## HfZrO$_{4}$ (space group Pc, #7), Mg–Ta complex (MgHf–TaHf), polar orthorhombic phase, Hf and Zr in alternate (001) planes, charge 0, spin 1/2, about C1 symmetry, nucleus: Zr with 7 O at 2.02 to 2.28 Å, 2.28 Å from the atom with the most spin
r2SCAN on HSE06 geometries results
quadrupole interaction constant eQV_zz/h for zirconium-91: -33.3 MHz
Voronoi spin population of the atom: -0.011 electrons

## baddeleyite (ZrO$_{2}$), Ti–vacancy complex (TiZr–VO), charge +1, spin 1/2, on the O site with 3 Zr at a mean 2.09 Å, about C1 symmetry, nucleus: Zr with 6 O at 2.00 to 2.25 Å, 3.59 Å from the atom with the most spin
HSE06 hybrid DFT results
remark: not checked against measurements
quadrupole interaction constant eQV_zz/h for zirconium-91: -52.1 MHz
EFG asymmetry parameter η: 0.80

## zircon-type ZrSiO$_{4}$, O-site vacancy (VO), charge +1, spin 1/2, about Cs symmetry, nucleus: Zr with 8 O at 2.11 to 2.29 Å, 3.66 Å from the atom with the most spin
PBEsol on HSE06 geometries results
remark: this charge is never the stable one
quadrupole interaction constant eQV_zz/h for zirconium-91: 22.6 MHz
Voronoi spin population of the atom: 0.012 electrons

## monoclinic HfO$_{2}$, La–Zr complex (LaHf–ZrHf), charge 0, spin 1/2, about C1 symmetry, nucleus: Zr with 7 O at 1.97 to 2.27 Å, part of the defect, 3.89 Å from the atom with the most spin
r2SCAN on HSE06 geometries results
quadrupole interaction constant eQV_zz/h for zirconium-91: 30.0 MHz
Voronoi spin population of the atom: 0.000 electrons